Relaxed structures from a DFT study of Ge on Ga's site at the perfect basal screw dislocation in GaN (P63mc)

They can include metastable forms and reference structures, such as a clean host or a free molecule. Learned potentials proposed many of the starting structures, and made any amorphous part.

The defect in the perfect supercell (Ga287GeN288, charge +1), relaxed in r2SCAN:
576
Lattice="16.5425 -15.5511 0 16.5425 15.5511 0 0 0 12.7345" pbc="T T T"
N 18.38 -13.671 0
Ga 14.697 -12.957 0
N 14.706 -11.011 0
N 20.211 -11.024 0
Ga 12.864 -10.37 0
Ga 18.381 -10.365 0
N 12.869 -8.419 0
N 18.38 -8.421 0
N 23.893 -8.419 0
Ga 9.192 -7.781 0
Ga 14.705 -7.779 0
Ga 20.219 -7.776 0
N 9.192 -5.827 0
N 14.706 -5.828 0
N 20.218 -5.827 0
N 25.731 -5.827 0
Ga 7.356 -5.191 0
Ga 12.868 -5.188 0
Ga 18.381 -5.185 0
Ga 23.893 -5.188 0
N 7.353 -3.235 0
N 12.867 -3.235 0
N 18.381 -3.234 0
N 23.894 -3.235 0
N 29.409 -3.236 0
Ga 3.673 -2.624 0
Ga 9.194 -2.598 0
Ga 14.706 -2.595 0
Ga 20.219 -2.595 0
Ga 25.731 -2.597 0
N 3.613 -0.626 0
N 9.187 -0.644 0
N 14.704 -0.643 0
N 20.219 -0.642 0
N 25.734 -0.644 0
N 31.248 -0.645 0
Ge 1.838 -0.008 0
Ga 7.356 -0.003 0
Ga 12.867 -0.004 0
Ga 18.381 -0.003 0
Ga 23.894 -0.005 0
Ga 29.399 -0.005 0
N 7.35 1.948 0
N 12.865 1.949 0
N 23.896 1.949 0
N 29.411 1.947 0
N 18.381 1.95 0
Ga 3.698 2.589 0
Ga 9.193 2.588 0
Ga 14.705 2.587 0
Ga 20.219 2.587 0
Ga 25.732 2.587 0
N 9.188 4.54 0
N 14.704 4.541 0
N 20.219 4.542 0
N 25.735 4.54 0
Ga 7.353 5.181 0
Ga 12.866 5.178 0
Ga 18.381 5.178 0
Ga 23.895 5.178 0
N 12.865 7.133 0
N 18.381 7.135 0
N 23.896 7.133 0
Ga 9.189 7.771 0
Ga 14.703 7.769 0
Ga 20.221 7.767 0
N 14.704 9.728 0
N 20.22 9.726 0
Ga 18.381 10.344 0
Ga 12.862 10.359 0
N 18.381 12.31 0
Ga 14.698 12.949 0
N 0.951 -0.625 1.538
N 15.625 -13.605 1.59
Ga 17.451 -12.963 1.611
N 11.949 -11.012 1.592
N 17.465 -11.024 1.586
Ga 15.622 -10.37 1.591
Ga 21.138 -10.37 1.593
N 10.111 -8.419 1.592
N 15.626 -8.422 1.592
N 21.136 -8.422 1.59
Ga 11.949 -7.779 1.592
Ga 17.462 -7.776 1.592
Ga 22.975 -7.779 1.592
N 6.434 -5.825 1.592
N 11.949 -5.827 1.592
N 17.462 -5.827 1.592
N 22.974 -5.828 1.592
Ga 10.112 -5.189 1.592
Ga 15.624 -5.186 1.592
Ga 21.137 -5.186 1.592
Ga 26.649 -5.19 1.592
N 4.593 -3.228 1.589
N 10.11 -3.236 1.592
N 15.624 -3.235 1.592
N 21.137 -3.235 1.592
N 26.651 -3.236 1.592
Ga 6.438 -2.601 1.591
Ga 11.95 -2.597 1.592
Ga 17.462 -2.595 1.592
Ga 22.975 -2.596 1.592
Ga 28.486 -2.599 1.592
N 6.42 -0.645 1.584
N 11.946 -0.643 1.592
N 17.462 -0.642 1.592
N 22.977 -0.643 1.592
N 28.492 -0.645 1.592
Ga 4.6 0.003 1.612
Ga 10.111 -0.005 1.591
Ga 15.624 -0.004 1.592
Ga 21.138 -0.004 1.592
Ga 26.649 -0.005 1.592
Ga 32.146 0.003 1.586
N 4.592 1.946 1.592
N 10.108 1.948 1.592
N 15.623 1.95 1.592
N 21.138 1.95 1.592
N 26.653 1.948 1.592
Ga 6.44 2.591 1.593
Ga 11.948 2.587 1.592
Ga 17.462 2.587 1.592
Ga 22.976 2.587 1.592
Ga 28.487 2.588 1.592
N 6.43 4.539 1.591
N 11.946 4.54 1.592
N 17.461 4.542 1.592
N 22.977 4.541 1.592
Ga 10.109 5.179 1.592
Ga 15.623 5.178 1.592
Ga 21.138 5.178 1.592
Ga 26.652 5.179 1.592
N 10.107 7.132 1.592
N 15.623 7.134 1.592
N 21.139 7.134 1.592
Ga 11.946 7.769 1.592
Ga 17.461 7.767 1.593
Ga 22.978 7.769 1.592
N 11.946 9.724 1.592
N 17.461 9.727 1.593
Ga 15.621 10.358 1.593
Ga 21.141 10.358 1.593
N 15.627 12.323 1.591
Ga 17.463 12.927 1.589
N 18.382 -13.605 3.183
Ga 14.7 -12.96 3.188
N 14.707 -11.012 3.183
N 20.218 -11.011 3.184
Ga 12.866 -10.37 3.184
Ga 18.382 -10.37 3.184
N 12.868 -8.419 3.183
N 18.38 -8.422 3.182
N 23.893 -8.419 3.183
Ga 9.192 -7.781 3.184
Ga 14.705 -7.779 3.184
Ga 20.219 -7.778 3.184
N 9.192 -5.827 3.184
N 14.706 -5.827 3.183
N 20.218 -5.828 3.183
N 25.731 -5.827 3.184
Ga 7.356 -5.191 3.185
Ga 12.868 -5.188 3.184
Ga 18.381 -5.186 3.184
Ga 23.893 -5.188 3.184
N 7.351 -3.235 3.183
N 12.867 -3.235 3.184
N 18.381 -3.234 3.184
N 23.894 -3.235 3.184
N 29.41 -3.235 3.183
Ga 3.679 -2.602 3.188
Ga 9.193 -2.598 3.183
Ga 14.706 -2.595 3.184
Ga 20.219 -2.595 3.184
Ga 25.731 -2.597 3.184
N 3.675 -0.645 3.184
N 9.186 -0.644 3.181
N 14.704 -0.643 3.184
N 20.219 -0.642 3.184
N 25.734 -0.644 3.184
N 31.261 -0.645 3.177
Ga 1.853 0.003 3.198
Ga 7.352 -0.006 3.183
Ga 12.867 -0.004 3.184
Ga 18.381 -0.004 3.184
Ga 23.894 -0.005 3.184
Ga 29.409 -0.006 3.183
N 7.349 1.946 3.183
N 12.866 1.949 3.184
N 18.381 1.95 3.184
N 23.896 1.949 3.184
N 29.412 1.946 3.183
Ga 3.68 2.595 3.189
Ga 9.192 2.587 3.184
Ga 14.705 2.587 3.184
Ga 20.219 2.587 3.184
Ga 25.732 2.587 3.184
N 9.188 4.539 3.183
N 14.704 4.541 3.184
N 20.219 4.542 3.184
N 25.735 4.54 3.184
Ga 7.353 5.181 3.184
Ga 12.866 5.178 3.184
Ga 18.381 5.178 3.184
Ga 23.896 5.178 3.184
N 12.865 7.133 3.184
N 18.381 7.134 3.184
N 23.896 7.133 3.183
Ga 9.189 7.771 3.184
Ga 14.703 7.769 3.184
Ga 20.22 7.769 3.184
N 14.704 9.726 3.183
N 20.219 9.728 3.183
Ga 12.863 10.36 3.184
Ga 18.381 10.358 3.185
N 18.379 12.323 3.181
Ga 14.701 12.949 3.187
N 15.625 -13.603 4.775
Ga 17.459 -12.96 4.781
N 11.95 -11.012 4.775
N 17.463 -11.012 4.774
Ga 15.623 -10.369 4.776
Ga 21.14 -10.368 4.777
N 10.111 -8.419 4.775
N 15.624 -8.419 4.775
N 21.136 -8.419 4.775
Ga 11.949 -7.78 4.775
Ga 17.462 -7.778 4.776
Ga 22.976 -7.778 4.776
N 6.435 -5.827 4.775
N 11.949 -5.827 4.775
N 17.462 -5.827 4.775
N 22.975 -5.827 4.776
Ga 10.112 -5.189 4.775
Ga 15.624 -5.187 4.775
Ga 21.137 -5.187 4.775
Ga 26.65 -5.189 4.776
N 4.595 -3.236 4.775
N 10.109 -3.236 4.775
N 15.624 -3.235 4.775
N 21.137 -3.235 4.775
N 26.652 -3.236 4.775
Ga 6.437 -2.6 4.776
Ga 11.949 -2.597 4.775
Ga 17.462 -2.595 4.776
Ga 22.975 -2.596 4.776
Ga 28.488 -2.599 4.776
N 0.919 -0.645 4.765
N 6.432 -0.645 4.775
N 11.945 -0.643 4.775
N 17.462 -0.642 4.776
N 22.977 -0.643 4.776
N 28.496 -0.645 4.774
Ga 4.601 -0.005 4.782
Ga 10.109 -0.005 4.775
Ga 15.623 -0.004 4.776
Ga 21.138 -0.004 4.776
Ga 26.652 -0.005 4.775
Ga 32.164 -0.002 4.777
N 4.594 1.946 4.775
N 10.107 1.948 4.775
N 15.623 1.949 4.776
N 21.138 1.949 4.776
N 26.654 1.948 4.775
Ga 6.436 2.589 4.777
Ga 11.948 2.587 4.775
Ga 17.462 2.587 4.776
Ga 22.976 2.587 4.776
Ga 28.489 2.587 4.776
N 6.432 4.539 4.775
N 11.946 4.54 4.775
N 17.461 4.542 4.775
N 22.977 4.541 4.775
Ga 10.109 5.179 4.776
Ga 15.623 5.178 4.776
Ga 21.139 5.178 4.776
Ga 26.652 5.179 4.775
N 10.107 7.132 4.775
N 15.623 7.134 4.775
N 21.139 7.134 4.775
Ga 11.946 7.769 4.776
Ga 17.461 7.768 4.776
Ga 22.978 7.768 4.776
N 11.946 9.724 4.775
N 17.462 9.726 4.775
Ga 15.621 10.358 4.777
Ga 21.141 10.358 4.777
N 15.623 12.315 4.776
Ga 17.458 12.948 4.778
N 18.381 -13.606 6.367
Ga 14.702 -12.961 6.367
N 14.706 -11.011 6.367
N 20.218 -11.012 6.367
Ga 12.866 -10.371 6.367
Ga 18.382 -10.368 6.367
N 12.868 -8.419 6.367
N 18.381 -8.419 6.367
N 23.893 -8.419 6.367
Ga 9.192 -7.781 6.367
Ga 14.705 -7.778 6.367
Ga 20.219 -7.777 6.367
N 9.192 -5.827 6.367
N 14.706 -5.827 6.367
N 20.218 -5.826 6.367
N 25.732 -5.827 6.367
Ga 7.356 -5.191 6.367
Ga 12.868 -5.188 6.367
Ga 18.381 -5.186 6.367
Ga 23.894 -5.188 6.367
N 7.353 -3.236 6.367
N 12.866 -3.235 6.367
N 18.381 -3.235 6.367
N 23.895 -3.235 6.367
N 29.409 -3.236 6.367
Ga 3.677 -2.601 6.367
Ga 9.193 -2.598 6.367
Ga 14.705 -2.596 6.367
Ga 20.218 -2.595 6.367
Ga 25.732 -2.597 6.367
N 3.673 -0.646 6.367
N 9.189 -0.645 6.367
N 14.704 -0.643 6.367
N 20.219 -0.643 6.367
N 25.736 -0.644 6.367
N 31.251 -0.645 6.367
Ga 1.839 -0.006 6.367
Ga 7.356 -0.005 6.367
Ga 12.866 -0.005 6.367
Ga 18.381 -0.004 6.367
Ga 23.896 -0.005 6.367
Ga 29.408 -0.005 6.367
N 7.351 1.947 6.367
N 12.865 1.948 6.367
N 18.381 1.95 6.367
N 23.897 1.948 6.367
N 29.411 1.947 6.367
Ga 3.677 2.59 6.367
Ga 9.192 2.587 6.367
Ga 14.704 2.587 6.367
Ga 20.219 2.587 6.367
Ga 25.733 2.587 6.367
N 9.189 4.539 6.367
N 14.703 4.541 6.367
N 20.219 4.542 6.367
N 25.735 4.54 6.367
Ga 7.353 5.18 6.367
Ga 12.865 5.178 6.367
Ga 18.381 5.178 6.367
Ga 23.896 5.178 6.367
N 12.865 7.132 6.367
N 18.381 7.134 6.367
N 23.897 7.132 6.367
Ga 9.189 7.771 6.367
Ga 14.703 7.768 6.367
Ga 20.219 7.768 6.367
N 14.703 9.724 6.367
N 20.219 9.725 6.367
Ga 12.864 10.36 6.367
Ga 18.382 10.359 6.367
N 18.381 12.317 6.367
Ga 14.701 12.951 6.367
N 15.625 -13.603 7.959
Ga 17.459 -12.96 7.954
N 11.95 -11.012 7.959
N 17.463 -11.012 7.96
Ga 15.623 -10.369 7.958
Ga 21.14 -10.368 7.957
N 10.111 -8.419 7.959
N 15.625 -8.419 7.959
N 21.136 -8.419 7.959
Ga 11.949 -7.78 7.959
Ga 17.462 -7.778 7.959
Ga 22.976 -7.778 7.959
N 6.435 -5.827 7.959
N 11.949 -5.827 7.959
N 17.462 -5.827 7.959
N 22.975 -5.827 7.959
Ga 10.112 -5.189 7.959
Ga 15.624 -5.187 7.959
Ga 21.137 -5.187 7.959
Ga 26.65 -5.189 7.959
N 4.595 -3.236 7.959
N 10.109 -3.236 7.959
N 15.624 -3.235 7.959
N 21.137 -3.235 7.959
N 26.652 -3.236 7.959
Ga 6.436 -2.6 7.958
Ga 11.949 -2.597 7.959
Ga 17.462 -2.595 7.959
Ga 22.975 -2.596 7.959
Ga 28.488 -2.599 7.959
N 0.919 -0.645 7.969
N 6.432 -0.645 7.96
N 11.946 -0.643 7.96
N 17.462 -0.642 7.959
N 22.977 -0.643 7.959
N 28.496 -0.645 7.96
Ga 4.601 -0.005 7.953
Ga 10.11 -0.005 7.96
Ga 15.623 -0.004 7.959
Ga 21.138 -0.004 7.959
Ga 26.652 -0.005 7.96
Ga 32.164 -0.002 7.957
N 4.594 1.946 7.959
N 10.107 1.948 7.959
N 15.623 1.949 7.959
N 21.138 1.949 7.959
N 26.654 1.948 7.959
Ga 6.436 2.589 7.958
Ga 11.948 2.587 7.959
Ga 17.462 2.587 7.959
Ga 22.976 2.587 7.959
Ga 28.489 2.587 7.959
N 6.432 4.539 7.959
N 11.946 4.54 7.959
N 17.461 4.542 7.959
N 22.977 4.541 7.959
Ga 10.109 5.179 7.959
Ga 15.623 5.178 7.959
Ga 21.139 5.178 7.959
Ga 26.652 5.179 7.959
N 10.107 7.132 7.959
N 15.623 7.134 7.959
N 21.139 7.134 7.959
Ga 11.945 7.769 7.959
Ga 17.461 7.768 7.959
Ga 22.978 7.768 7.959
N 11.946 9.724 7.959
N 17.462 9.726 7.959
Ga 15.621 10.358 7.958
Ga 21.141 10.358 7.958
N 15.623 12.316 7.959
Ga 17.458 12.949 7.957
Ga 14.7 -12.96 9.546
Ga 3.68 -2.602 9.547
Ga 1.853 0.003 9.536
Ga 3.68 2.595 9.545
Ga 18.381 10.358 9.549
Ga 14.701 12.949 9.548
N 18.382 -13.605 9.551
N 14.707 -11.012 9.552
N 20.218 -11.011 9.551
Ga 12.866 -10.37 9.551
Ga 18.382 -10.37 9.55
N 12.868 -8.419 9.551
N 18.38 -8.422 9.552
N 23.893 -8.419 9.551
Ga 9.192 -7.781 9.551
Ga 14.705 -7.779 9.551
Ga 20.219 -7.778 9.551
N 9.192 -5.827 9.551
N 14.706 -5.827 9.551
N 20.218 -5.828 9.551
N 25.731 -5.827 9.551
Ga 7.356 -5.191 9.55
Ga 12.868 -5.188 9.551
Ga 18.381 -5.186 9.551
Ga 23.893 -5.188 9.551
N 7.351 -3.235 9.552
N 12.867 -3.235 9.551
N 18.381 -3.234 9.551
N 23.894 -3.235 9.551
N 29.41 -3.235 9.552
Ga 9.193 -2.598 9.551
Ga 14.706 -2.595 9.551
Ga 20.219 -2.595 9.551
Ga 25.731 -2.597 9.551
N 3.675 -0.645 9.55
N 9.186 -0.644 9.553
N 14.704 -0.643 9.551
N 20.219 -0.642 9.551
N 25.734 -0.644 9.55
N 31.261 -0.645 9.557
Ga 7.352 -0.006 9.551
Ga 12.867 -0.004 9.551
Ga 18.381 -0.004 9.551
Ga 23.894 -0.005 9.551
Ga 29.409 -0.006 9.552
N 7.349 1.946 9.552
N 12.866 1.949 9.551
N 23.896 1.949 9.551
N 29.412 1.946 9.552
N 18.381 1.95 9.551
Ga 9.192 2.587 9.551
Ga 14.705 2.587 9.551
Ga 20.219 2.587 9.551
Ga 25.732 2.587 9.55
N 9.188 4.539 9.551
N 14.704 4.541 9.551
N 20.219 4.542 9.551
N 25.735 4.54 9.551
Ga 7.353 5.181 9.55
Ga 12.866 5.178 9.551
Ga 18.381 5.178 9.551
Ga 23.896 5.178 9.551
N 12.865 7.133 9.551
N 18.381 7.134 9.551
N 23.896 7.133 9.551
Ga 9.189 7.771 9.551
Ga 14.703 7.769 9.551
Ga 20.22 7.769 9.55
N 14.704 9.726 9.551
N 20.219 9.728 9.551
Ga 12.863 10.36 9.551
N 18.38 12.323 9.554
N 15.625 -13.605 11.145
Ga 17.451 -12.963 11.124
N 11.949 -11.012 11.143
N 17.466 -11.024 11.148
Ga 15.622 -10.37 11.143
Ga 21.138 -10.37 11.141
N 10.111 -8.419 11.143
N 15.626 -8.422 11.143
N 21.136 -8.422 11.144
Ga 11.949 -7.779 11.142
Ga 17.462 -7.776 11.142
Ga 22.975 -7.779 11.143
N 6.434 -5.825 11.143
N 11.949 -5.827 11.143
N 17.462 -5.827 11.143
N 22.974 -5.828 11.143
Ga 10.112 -5.189 11.143
Ga 15.624 -5.186 11.143
Ga 21.137 -5.186 11.143
Ga 26.649 -5.19 11.143
N 4.593 -3.228 11.145
N 10.11 -3.236 11.143
N 15.624 -3.235 11.143
N 21.137 -3.235 11.143
N 26.651 -3.236 11.143
Ga 6.438 -2.601 11.143
Ga 11.95 -2.597 11.143
Ga 17.462 -2.595 11.143
Ga 22.975 -2.596 11.143
Ga 28.486 -2.599 11.142
N 11.946 -0.643 11.143
N 17.462 -0.642 11.143
N 22.977 -0.643 11.143
N 28.492 -0.645 11.142
Ga 4.6 0.003 11.123
Ga 10.111 -0.005 11.143
Ga 15.624 -0.004 11.143
Ga 21.138 -0.004 11.143
Ga 26.649 -0.005 11.142
Ga 32.145 0.003 11.149
N 4.592 1.946 11.142
N 10.108 1.948 11.143
N 15.623 1.95 11.143
N 21.138 1.95 11.143
N 26.653 1.948 11.143
Ga 6.44 2.591 11.142
Ga 11.948 2.587 11.143
Ga 17.462 2.587 11.143
Ga 22.976 2.587 11.143
Ga 28.487 2.588 11.142
N 6.43 4.539 11.143
N 11.946 4.541 11.143
N 17.461 4.542 11.143
N 22.977 4.541 11.143
Ga 10.109 5.179 11.143
Ga 15.623 5.178 11.143
Ga 21.138 5.178 11.142
Ga 26.652 5.179 11.143
N 10.107 7.132 11.143
N 15.623 7.134 11.143
N 21.139 7.134 11.142
Ga 11.946 7.769 11.143
Ga 17.461 7.767 11.142
Ga 22.978 7.769 11.142
N 11.946 9.724 11.143
N 17.461 9.727 11.142
Ga 15.621 10.358 11.142
Ga 21.141 10.358 11.142
N 15.627 12.323 11.144
Ga 17.463 12.927 11.146
N 0.951 -0.625 11.196
N 6.42 -0.645 11.15
